formula, symmetry, method, remark, formation energy [eV per atom]
Cd3ZnS3Se, Amm2, DFT (PBEsol), -, -0.61
TiMoCo4Ag2, "P-4m2, tetragonal", TM, doubtful: it includes the strain energy of another functional's geometry, 0.27
Fe2B3, "Cmcm, orthorhombic", SCAN+rVV10, doubtful: it includes the strain energy of another functional's geometry, -0.14
In3Bi6SbAs2, C2/m, DFT (PBEsol), -, 0.07
Ac2SiI2, "P-3m1, trigonal", rev-vdW-DF2, -, -1.34
PbSbF5, Cc, PET-MAD-S 1.6 (machine-learned potential), doubtful: it includes the strain energy of another functional's geometry, -2.54
HfTiN2O, "I4mm, tetragonal", HSE06 hybrid DFT, -, -2.26
TaNiGe, "Imm2, orthorhombic", HSE06 hybrid DFT, doubtful: it includes the strain energy of another functional's geometry, -0.43